Computed values

According to r²SCAN, Ir5HgSn6 (space group P-3m1) has a shear modulus of 46 GPa and a Young's modulus of 123 GPa. According to r2SCAN+D4, Sc2SeSCl2 (space group P2/c) has a shear modulus of 20 GPa and a Young's modulus of 49 GPa. At the r2SCAN+rVV10 level, TaW17TcS35 (space group Cm) shows a shear modulus of 40 GPa and a Young's modulus of 99 GPa. According to r²SCAN, silicon nitride (Si3N4) (space group P6/m) has a shear modulus of 94 GPa and a Young's modulus of 235 GPa. Experimentally, Si3N4 (P63/m) has a Young's modulus of 320 GPa (ceramic, 298 K, hot-pressed, density 3.12 g/cm3). Experimentally, Si3N4 (phase not stated) has a shear modulus of 123 GPa. According to r2SCAN+rVV10, LiAl3As2S2 (space group Pmc2_1) has a shear modulus of 30 GPa and a Young's modulus of 78 GPa. According to GGA-PBEsol, TaNiB (space group Cmcm) has a shear modulus of 165 GPa and a Young's modulus of 412 GPa. At the r²SCAN level, CuMg7Zn8Be15AlTe32 (space group P-42m) shows a shear modulus of 27 GPa and a Young's modulus of 68 GPa. At the r²SCAN level, CaMnO2 (space group R-3m) shows a shear modulus of 61 GPa and a Young's modulus of 159 GPa.